First-principles data

## Ti2Pd2InBi in I-42d, (211) surface, ending in half a plane of TiIn over Pd, TiBi and Pd and, on the other side, ending in half a plane of TiIn over Pd and TiIn
DFT (r2SCAN) results
avg. surface energy γs: 1.37 J/m2
mean tensile surface stress τ (in-plane average): 0.5 N/m